Simulation summary

## AgNa2SbCl6 (space group R3), V_{Na}^× center (site 1 of 2), relative to the pure elements, supercell of 40 atoms
optB88-vdW results
remark: doubtful: it includes the strain energy of another functional's geometry
ΔE_f: 3.82 eV

## NbRh5Si (space group P4/mmm), neutral Rh-on-Si antisite, 28-atom cell, from the pure elements
PBEsol results
ΔE_f: 5.13 eV

## Sn4Sb3Te (space group Cmmm), Sb_{i}^× center, relative to the pure elements, supercell of 32 atoms
SG4 results
remark: doubtful: it includes the strain energy of another functional's geometry
ΔE_f: 1.21 eV

## Ca4Sr4Ba5 (space group P-1), V_{Ba}^× center (site 1 of 3), relative to the pure elements, supercell of 26 atoms
r²SCAN+D4 results
remark: doubtful: it includes the strain energy of another functional's geometry
ΔE_f: 1.08 eV

## InGa4AsSb4 (space group R3m), neutral As-on-Sb antisite (site 4 of 4), 30-atom cell, from the pure elements
rMS-RPBEl results
remark: doubtful: it includes the strain energy of another functional's geometry
ΔE_f: -0.27 eV

## Pt2AgTe3 (space group P-3m1), neutral Te interstitial, 36-atom cell, from the pure elements
PBEsol results
remark: doubtful: a label or description may not fit the structure that was computed
ΔE_f: 0.45 eV

## Si3CGe2 (space group C2221), neutral Si vacancy (next to 1 C), 24-atom cell, from the pure elements
HSE06 results
remark: doubtful: it includes the strain energy of another functional's geometry
ΔE_f: 2.81 eV

## Ga5CuO8 (space group F-43m), H_{i}^× center, relative to the pure elements, supercell of 28 atoms
BEEF-vdW results
remark: doubtful: it includes the strain energy of another functional's geometry
ΔE_f: 1.59 eV

## In7P2Sb5 (space group P1), neutral Sb vacancy (site 4 of 5), 28-atom cell, from the pure elements
LDA results
remark: doubtful: it includes the strain energy of another functional's geometry
ΔE_f: 2.48 eV

## CoRu5Sc6 (space group Immm), V_{Sc}^× center (next to 2 Co and 6 Ru), relative to the pure elements, supercell of 24 atoms
HSE06 results
remark: doubtful: it includes the strain energy of another functional's geometry
ΔE_f: 5.58 eV

## SnClBr (space group Pnma), neutral Sn vacancy, 24-atom cell, from the pure elements
HSE06 results
remark: doubtful: it includes the strain energy of another functional's geometry
ΔE_f: 2.07 eV

## Pb3Cd3S5Se (space group P1), neutral Cd-on-Pb antisite (site 2 of 3), 24-atom cell, from the pure elements
HSE06 results
ΔE_f: -0.11 eV